First-principles data

At the r2SCAN+rVV10 level, polar orthorhombic (Pca21) HfO2 with Sc on 6.25% of the cation sites and compensating vacancies on 1.56% of the O sites (film orientation (111), biaxial strain +1%, one Hf30Sc2O63 SQS, switching path: uniform, via Pbcm, oxygen through the cation planes) shows a cell volume per cation at the saddle point of 32.99 Å^3 and a calculated electronic band gap (at the transition state) of 3.86 eV.

According to HSE06 ΔSCF, an Al atom (bonded to 2 H at 1.75 to 1.87 Å and 4 O at 1.84 to 1.91 Å; bonded to the added H; 0.3 Å into the amorphous Al2O3 from the interface) at an O vacancy with added 2 H (charge 0; 1.3 Å into the amorphous Al2O3 from the interface) in a stack of amorphous Al2O3 on amorphous SiO2 (remark: atoms' shifts narrowly missed their lab check; one small model of the interface; the frozen core made Al's shifts 12% off in test molecules) has an Al 2p binding energy shift with respect to the same atom without the defect of 0.00 eV.

According to r2SCAN+rVV10, the band of the umbrella of CH3 bonded to Al (the higher in wavenumber of 2 such; 4 modes per cell) at the reacting site after the step O-SiMe3* + Al2Me6 → O-Al2Me5* + SiMe4 (earlier: SiMe3(NMe2) binds at O-H and loses NMe2 as HNMe2) on hydroxylated alpha-Al2O3 (0001) carrying 15.3 × 10¹⁴ bridging OH/cm² (cell area 1.4 nm²) (remark: such values missed their lab check in r2SCAN+rVV10; the product may have lower forms) has a lowest harmonic normal-mode frequency within the band of 1193 cm⁻¹, a harmonic wave number of the uppermost mode in the band of 1230 cm⁻¹, a harmonic IR band position for out-of-plane polarization of 1216 cm⁻¹ and a harmonic wavenumber for an electric field parallel to the surface of 1197 cm⁻¹.

At the r2SCAN level, the point defect Cl_i in Nb2N in P-31m, #162 (another low-energy site, Cl takes the site of one N and kicks it out, Cl with 6 Nb neighbors and 0.04 Å from the nearest ideal N site, host N off-lattice) (remark: rough, from a coarse k-mesh) shows a defect relaxation volume of 15.3 Å^3.

At the harmonic transition-state theory on r2SCAN+rVV10//rev-vdW-DF2 level, the reaction AlH3(N(CH3)3)* → AlH2(N(CH3)3)* + H* on Mo(110) precovered with 3.6 N(CH3)2 per nm² (surface cell area 1.12 nm²) (remark: the same calculation in rev-vdW-DF2 missed its lab check on clean surfaces' barriers; the layer rearranges into a higher form than its reference, and a lower one may exist; may be too fast, as any rise to the separated fragments isn't counted) shows a log₁₀ of the reaction probability per gas-surface collision at 300 °C, without blocking by the layer of 0.0.

According to B3LYP-D4/C-PCM, the first transition state in the aqueous cleavage of the Si-O bond of Si(OH)3-OSi(OH)3 (a cluster model of SiO2) by H3PO4 (1 further explicit water, etchant at 1 mol/L, associative path; at this point: Si-O forms and H transfer) has a r(Si–O_leaving) of 1.633 Å, a magnitude of the imaginary frequency ν‡ of 150 cm⁻¹, an internuclear distance of the nascent Si–O bond of 2.207 Å and an angle θ between the incipient bond and the bond to the leaving group (LG) of 88 degrees.

According to HSE06, Ti on Zr's site next to a vacancy of O in monoclinic ZrO2 in P21/c (charge +1, spin 1/2, on the O site with 3 Zr at a mean 2.09 Å, about C1 symmetry, nucleus: O with 1 Ti at 1.95 Å and 2 Zr at 2.11 to 2.17 Å, 1.95 Å from the atom with the most spin) has a ¹⁷O principal hyperfine coupling constant (smallest in magnitude) of 1.45 MHz, an intermediate-magnitude principal value of the ¹⁷O hyperfine tensor of 5.47 MHz, an oxygen-17 hyperfine interaction tensor eigenvalue farthest from zero of 7.71 MHz and a core spin-polarisation contribution to A_iso(¹⁷O) of -1.84 MHz.

At the harmonic transition-state theory on optB88-vdW//rev-vdW-DF2 level, the reaction AlH(CH3)2* → AlH(CH3)* + CH3* on Al/Ni-terminated NiAl(110) precovered with 3.0 (EtCp) per nm² (surface cell area 1.64 nm²) (remark: the same calculation in rev-vdW-DF2 missed its lab check on clean surfaces' barriers; the saddle has no imaginary mode on a rigid slab; any barrier to entering the layer is left out) shows a log₁₀ of the reaction probability per gas-surface collision at 300 °C, without blocking by the layer of -0.8.

At the r2SCAN+rVV10 level, layered hexagonal (held flat) AlN with C on 4.17% of the anion sites and O on 4.17% of the anion sites (stress-free, Al48C2N44O2 cell) shows an effective coordination of Al atoms of 4.7, an average bond distance of Al to its bonded neighbors of 1.946 Å, an effective coordination of N atoms of 4.7, an average bond distance of N to its bonded neighbors of 1.945 Å, an effective coordination of O atoms of 4.3 and an average bond distance of O to its bonded neighbors of 1.980 Å.

At the DD-PBE0 on HSE06 geometries level, vanadium replacing B in c-BN (charge +1, spin 1/2, about D2d symmetry, nucleus: B with 4 N at 1.53 to 1.57 Å, 2.63 Å from the atom with the most spin, mean of 8 alike) shows an isotropic ¹¹B hyperfine coupling constant of 11.5 MHz, an axial part b of the boron-11 hyperfine tensor (where A∥ = a + 2b) of 1.70 MHz, an e²qQ/h for ¹¹B of -0.44 MHz and an atomic spin population (Voronoi partitioning) of 0.008 electrons.

According to PBEsol, Bi_4/WC(0001)-W (clean surface, W-terminated) (lowest-energy isomer identified, without surface reaction) (remark: the same calculation in r2SCAN+rVV10 missed its lab check; a larger cell may hold a lower, longer shape) has an energy per atom to break the cluster up completely into isolated adatoms on the surface of 0.11 eV, an E_detach (one atom to an isolated adatom) of 0.11 eV, an average binding energy per atom of the supported cluster, free-atom reference (positive = bound) of 4.54 eV and an energy to split into supported clusters of 2 and 2 atoms of 0.36 eV.

According to r2SCAN-D4//ωB97X-D3(BJ), the gas-phase dissociation CrO2(NMe2)2 → CrO(NMe2)2 + O (remark: not checked against measurements; the double hybrid and the other functionals disagree) has a bond dissociation energy D_0 of 5.73 eV.

At the binary-encounter-Bethe (BEB) theory on G0W0 levels//ωB97X-D3(BJ) level, gaseous GaH(NH2)2 (name: diamidohydridogallium) (remark: not checked against measurements) shows a Maxwellian electron-impact ionization rate coefficient at Te = 2 eV of 3e-16 m³/s, a Maxwellian electron-impact ionization rate coefficient at Te = 3 eV of 2.2e-15 m³/s, a Maxwellian electron-impact ionization rate coefficient at Te = 5 eV of 1.3e-14 m³/s and a Maxwellian electron-impact ionization rate coefficient at Te = 10 eV of 6.5e-14 m³/s.

At the optB88-vdW on rev-vdW-DF2 geometries level, an ordered monolayer of the thiol C11H24OS (R-SH → RS* + ½ H2, R = 11-hydroxyundecyl) on clean Ir(111) (remark: this kind of calculation missed its lab check) shows an optimal packing density among 3.93, 4.49 and 5.24 (lowest energy per molecule) of 3.93 molecules/nm².

According to LAK on r2SCAN geometries, a Ga atom (bonded to 4 O at 1.81 to 1.93 Å) in amorphous In-Ga oxide (In:Ga = 1:5) (defect-free, quenched sample 3) (remark: such values missed their lab check; a learned potential made the glass) has a C_Q(⁷¹Ga) of -23.7 MHz.

At the r2SCAN+rVV10 level, polar orthorhombic Hf0.75Zr0.25O2 with Ti substituting for 3.12% of the cations (fully relaxed Hf23Zr8TiO64 supercell, one special quasi-random structure) shows a volume per cation of 33.16 Å^3 and a mean displacement of the anions along the polar axis from the cubic fluorite positions of 0.285 Å.